Calculated properties

formula; symmetry; case; method; remark; result
LaAuGa6; P4/mmm; -; DFT-r2SCAN; -; "mass per unit volume 7.956 g cm⁻³; mean nearest-neighbour distance 2.655 Å; lattice parameter a 4.516 Å; unit-cell parameter c 7.720 Å; average nearest-neighbor distance at the 8-coordinate Au site 2.639 Å"
ZnCdGe2As4; I-4, tetragonal; -; DFT-PBEsol; -; "minimum optical phonon frequency ω_min at the Γ point (imaginary modes negative) 52.07 cm⁻¹; orientation-averaged phonon thermal conductivity at 300 K 9.001 W/m-K; basal-plane (⊥ c) lattice thermal conductivity at T = 300 K 9.185 W/m-K; lattice thermal conductivity in the c direction at 300 K 8.633 W/m-K; mean κ_lat of the monoisotopic crystal at T = 300 K 9.148 W/m-K"
hexagonal delafossite YCuO2; -; ε_biax = -0.5% in the (0001) plane; DFT-PBEsol; -; volume 15 Å³ per atom
InAlN2; Pmc2_1, orthorhombic; -; DFT-r2SCAN; -; "lattice parameter a 3.294 Å; b lattice parameter 5.773 Å; unit-cell parameter c 5.374 Å; mass per unit volume 5.519 g cm⁻³; mean nearest-neighbour distance 1.956 Å; shortest In–neighbor distance in the first coordination shell 2.134 Å"
TiW2; Fd-3m; -; SevenNet-l3i5 (machine-learned potential); -; volume 17 Å³ per atom
InGa2BSb3P; Cm, monoclinic; ε_biax = +2% in the (010) plane; r2SCAN+D3(BJ)-ATM; doubtful; strain energy Es 7.200 meV/atom
Y2InN; P6_3/mmc, hexagonal; -; AM05; doubtful: it includes the strain energy of another functional's geometry; formation energy from the elements -1.1 eV per atom
wolframite-type ScTaO4; -; ε_biax = +1.5% in the (010) plane; SevenNet-0 (machine-learned potential); -; "strain energy Es 4.819 meV/atom; mean biaxial stress (tension positive) 4.280 GPa"